compound; symmetry; theory; remark; frequency of the lowest Γ-point optical mode (negative values denote imaginary frequencies) [cm⁻¹]
Mg-Zn-Ga compound MgZnGa; P-6m2, No. 187; PBEsol; -; 79.93
MnCo5Ga6; Immm; PBEsol; -; 102.9
ordered InAs0.6Sb0.4; C2/m, No. 12; PBEsol; -; 35.77
vanadium titanium oxide V2Ti2O7; C2/m, No. 12; PBEsol; -; 80.94
FePt8; I4/mmm; MEAM (force field); -; 101.7
Ni2Sn2Sb; P21/m; PBEsol; -; 61.24
Nb-Ru-Cu compound Nb3Ru4Cu; I4/mmm, No. 139; PET-MAD-S 1.6 (machine-learned potential); -; 112.0
W-Rh compound WRh3; I4/mmm, No. 139; MACE-MPA-0 (machine-learned potential); -; 97.98
molybdenum antimonide Mo2Sb3; C2/m, No. 12; MACE-MPA-0 (machine-learned potential); -; 70.52
Al2As2GaP; Immm, No. 71; PET-OMAD-S (machine-learned potential); -; 72.98
barium magnesium copper arsenide BaMgCuAs2; I-4m2, No. 119; MACE-MPA-0 (machine-learned potential); -; 61.31
Y-Co-Sn compound Y3Co2Sn3; C2/m, No. 12; PBEsol; -; 63.62
Sr2Pd2Ag; P4/mbm; PBEsol; -; 44.96
ordered Mg0.5Hg0.25Zn0.25S; I-42m, No. 121; PET-OMat-S+D3(BJ) (machine-learned potential); -; 48.03
Hf4MoPd; P4/mmm; MACE-MPA-0 (machine-learned potential); -; 48.05
Fe-Ni-Cu compound Fe5Ni6Cu; Cmmm, No. 65; PBEsol; -; 150.0
CaMg2S3; Immm; PET-OMat-S (machine-learned potential); -; 132.2
Nb2Co7; C2/m; PET-OMat-S (machine-learned potential); doubtful; 85.03
CoCu8; I4/mmm; MEAM (force field); -; 135.1
LaPtAuAl2; P4/nmm; PBEsol; -; 53.28
Sc5ZrN6; C2/m; r2SCAN; -; 199.3
lanthanum rhodium selenide La2RhSe; R-3m, No. 166; PET-OMat-S (machine-learned potential); -; 70.19
Ba2HgAsBi; Cmc21; PBEsol; -; 32.76
Ta-Ir-Co compound Ta4IrCo; P4/mcc, No. 124; PBEsol; -; 77.98